First-principles data

Compound  Space group  Method  Bulk modulus [GPa]
hexagonal AgCuFe2O4  P-6m2  PET-OMat-S (machine-learned potential)  132
ScRhCd4  F-43m  PBEsol  102
BaLa2ZrO6  R3  PBEsol  105
Pb3SnSeTe3  P4/mmm  PBEsol  47